Simulation summary

* CrIr₄, thin film exposing the (110) face, film thickness ~8 Å, {210}-oriented with respect to the parent cubic axes, Co in place of the outermost Ir: r2SCAN calculated E_gap 0.0 eV
* NaSe (P6₃/mmc, #194), (112̄0) slab, 11.6 Å thin film: HISS calculated E_gap 1.9 eV